First-principles data

formula; symmetry; case; functional; remark; photodiode electron mobility μn [cm²/(V s)]; hole mobility in the photodiode [cm²/(V s)]
NaInS2; R-3m, no. 166; -; AMSET (on r²SCAN's bands); -; 46.0; 12.2
β-GaSe; P63/mmc; -; AMSET (on r²SCAN's bands); -; 192.4; 104.1
Mg3Si4O10(O2); Cc, no. 9; -; AMSET (on r²SCAN's bands); -; 0.6; 0.0
β-NaFeO2-type ZnGeN2; -; wavelength: 355, thickness: 2000, diameter: 50, bias: 3, gap: HSE06, bands: semilocal, shift: 0.12; AMSET (on r²SCAN's bands); with an input set by hand; 951.6; 50.6
AgCu2PS4; Pmn21; -; AMSET (on r²SCAN's bands); -; 320.1; 60.4
InAl2P3; Cmc21; wavelength: 213, thickness: 1200, diameter: 40, bias: 3, gap: HSE06, bands: semilocal; AMSET (on r²SCAN's bands); -; 228.0; 62.8
Na3BiO4; P2/c; -; AMSET (on r²SCAN's bands); -; 42.4; 1.0
MgZrN2; I41/amd, no. 141; -; AMSET (on r²SCAN's bands); -; 459.8; 134.1
Zn2SnO4; P4122, no. 91; wavelength: 193, thickness: 2000, diameter: 50, bias: 3, gap: HSE06, bands: semilocal; AMSET (on r²SCAN's bands); -; 238.0; 7.3
Na2ZnSiO4; Pc; -; AMSET (on r²SCAN's bands); -; 45.5; 1.3
delafossite AuAlO2; R-3m, no. 166; -; AMSET (on r²SCAN's bands); -; 114.4; 194.6
Mg2V2O7; P-1; -; AMSET (on r²SCAN's bands); -; 0.7; 1.8
BaCuSF; P4/nmm, no. 129; -; AMSET (on r²SCAN's bands); -; 27.2; 4.6
MgGeO3 ilmenite; -; -; AMSET (on r²SCAN's bands); -; 224.4; 9.1
Al2MoO6; P42/mnm, no. 136; -; AMSET (on r²SCAN's bands); -; 44.4; 28.5
Al4CO4; Cmc21; -; AMSET (on r²SCAN's bands); -; 260.5; 2.6
calcite-type GaBO3; R-3c, no. 167; -; AMSET (on r²SCAN's bands); -; 51.2; 5.0
Bi2W2O9; Pbcn, no. 60; -; AMSET (on r²SCAN's bands); -; 11.8; 2.3
Ag2InGaO4; P-3m1, no. 164; -; AMSET (on r²SCAN's bands); -; 212.7; 11.6
Sr2ZrO4; P42/ncm, no. 138; -; AMSET (on r²SCAN's bands); -; 40.4; 2.2
AgZn2BO4; I-42m, no. 121; wavelength: 280, thickness: 2000, diameter: 50, bias: 3, gap: HSE06, bands: semilocal; AMSET (on r²SCAN's bands); -; 145.6; 9.3
HfTeO5; C2/c, no. 15; wavelength: 193, thickness: 2000, diameter: 80, bias: 5, gap: G0W0, bands: semilocal; AMSET (on r²SCAN's bands); -; 50.9; 8.1
zircon-type HfSiO4; -; wavelength: 150, thickness: 2000, diameter: 80, bias: 5, gap: HSE06, bands: semilocal; AMSET (on r²SCAN's bands); -; 6.9; 8.1
YInSe3; Pnma, no. 62; wavelength: 850, thickness: 600, diameter: 5, bias: 1.2, gap: HSE06, bands: hse06; AMSET (on HSE06's bands); -; 59.1; 8.8
Rb2HfS4; Pbca; -; AMSET (on r²SCAN's bands); -; 1.3; 5.0
CuZn2InSe4; I-42m, no. 121; -; AMSET (on HSE06's bands); -; 679.1; 50.6
matlockite-type NdOCl; -; -; AMSET (on r²SCAN's bands); -; 26.3; 1.9
wollastonite (CaSiO3); P-1; -; AMSET (on r²SCAN's bands); -; 43.1; 1.1
BaSi4O9; P321, no. 150; -; AMSET (on r²SCAN's bands); -; 14.5; 1.9
BaZn(BO3)F; P-6, no. 174; -; AMSET (on r²SCAN's bands); -; 19.6; 1.5
Ag2InGaTe2Se2; C2, no. 5; -; AMSET (on r²SCAN's bands); -; 1136.9; 56.6
Mg7Al22O40; Cm; -; AMSET (on r²SCAN's bands); -; 129.2; 9.3